First-principles data

With r2SCAN+rVV10, we obtain for the reaction [CHO2]* + Ru(tmm)(CO)3 → [CHO2]Ru(tmm)(CO)2* + CO (Ru(tmm)(CO)3 = tricarbonyl(trimethylenemethane)ruthenium) at a full inhibitor layer of HCOOH (bound by HCOOH + OH* → CHO2* + H2O; 1.4 per nm²) on methyl-functionalized amorphous SiO2 (model of SiOCH) with 2.8 Si-CH3/nm² and 1.4 OH/nm² (1.45 nm² cell) (remark: an unconfirmed saddle; one patch of a glass that a learned potential made; the slab may have a lower form) a Bader atomic charge of the O atom taking part in the reaction, at the transition state of -1.20 e, a Bader atomic charge of the Ru atom taking part in the reaction, at the transition state of 0.89 e and a Bader atomic charge of the C atom taking part in the reaction, at the transition state of 1.10 e.